Computed values

- ZrC (zirconium carbide) (No. 225), Sn-on-Zr substitution: DFT (r2SCAN) net Bader charge of tin 1.62 e, Sn site moment, m(Sn) 0 μ_B, defect relaxation volume 0.8 Å3, nearest Sn–C separation 2.39 angstrom
- added Sn atom in a-TiB2, relaxation started from the biggest holes in the network, averaged over sites: DFT (r2SCAN) (remark: a learned potential made the glass) net Bader charge on Sn at the saddle point of the lowest-barrier jump 0.23 e, atomic volume of Sn from Bader analysis, saddle point of the easiest hop 18.5 Å3, μ(Sn) at the saddle point, lowest-barrier hop 0 μ_B, first-neighbor distance of Sn at the saddle of the hop with the lowest activation energy 2.18 angstrom
- Sn-for-Ru substitution in amorphous Ru50Zr50, site average: DFT (r2SCAN) (remark: a learned potential made the glass) QB(Sn) -0.72 e, V_Bader(Sn) 23.2 Å3, magnetic moment of the tin atom, m(Sn) 0 μ_B, nearest-neighbor distance of Sn 2.71 angstrom
- α-tin monoxide (No. 129), Y-on-Sn substitution, charge +1, atom: Sn with 4 O at 2.18 to 2.22 Å, 3.8 Å from the defect: DFT (r2SCAN) QTAIM atomic charge of Sn in the ground state 1.29 e, change in Sn Bader charge relative to the perfect crystal -0.03 e
- interstitial Sn in p-OSG (SiCOH), CH3/Si = 2/3, q = 0, mean over supercells: DFT (r2SCAN) (remark: the glass is a bond-switching model) Bader charge of tin (Sn) at the saddle point of the diffusion hop 0.38 e, M_tot at the migration TS 0.0 μ_B, NN distance of Sn (migration transition state, TS) 1.84 angstrom, strain energy of the amorphous host at the migration saddle point 1.78 eV
- ScAl (Pm-3m), Sn migration by the vacancy mechanism, on Al's site, paired with a vacancy of Al: DFT (r2SCAN) Bader charge of Sn in the lowest-energy configuration -1.81 e, local magnetic moment on Sn in the most stable configuration 0 μ_B, defect-induced volume change upon relaxation, lowest-energy state 3.7 Å3, nearest tin-scandium separation in the lowest-energy state 2.92 angstrom, nearest tin-aluminum separation in the lowest-energy state 3.40 angstrom
- AuAl2 (purple plague) (No. 225), vacancy-mediated migration of Sn, replacing aluminum, with an aluminum-site vacancy as its partner: DFT (r2SCAN) QB(Sn, TS) from Bader charge analysis 0.47 e, magnetic moment of Sn at the transition state 0 μ_B, defect relaxation volume in the saddle-point configuration 8.8 Å3, shortest Sn-Au interatomic distance at the saddle point 2.68 angstrom, shortest Sn-Al interatomic distance at the saddle point 3.05 angstrom
- Mo3Si (Pm-3n), Sn on Mo's site: DFT (r2SCAN) net Bader charge of tin 0.19 e, Sn site moment, m(Sn) 0 μ_B, defect relaxation volume 6.8 Å3, nearest Sn–Mo separation 2.53 angstrom, nearest Sn–Si separation 2.80 angstrom
- additional Sn atom in carbon-doped oxide (SiCOH) with one methyl per Si atom, charge 0 e, most stable site in each amorphous cell, cell-averaged: DFT (r2SCAN) (remark: the glass is a bond-switching model) QB(Sn) 0.95 e, total spin moment of the cell 0.0 μ_B
- monoclinic HfO2 (P21/c), S on O's site next to Sn on Hf's site, charge 0, on the O site with 3 Hf at 2.04 to 2.14 Å, atom: Sn with 5 O at 2.01 to 2.20 Å and 1 S at 2.31 Å, part of the defect: DFT (r2SCAN) QTAIM atomic charge of Sn in the ground state 2.38 e
- ZrSi2 (zirconium disilicide) (No. 63), added Sn atom, kick-out configuration on an Si site: DFT (r2SCAN) net Bader charge of tin -0.30 e, Sn site moment, m(Sn) 0 μ_B, defect relaxation volume 24.4 Å3, nearest Sn–Si separation 2.65 angstrom, nearest Sn–Zr separation 2.88 angstrom
- intermetallic RuTi (No. 221), Sn-on-Ti substitution: DFT (r2SCAN) net Bader charge of tin 0.34 e, Sn site moment, m(Sn) 0 μ_B, defect relaxation volume 3.9 Å3, nearest Sn–Ru separation 2.71 angstrom, nearest Sn–Ti separation 3.06 angstrom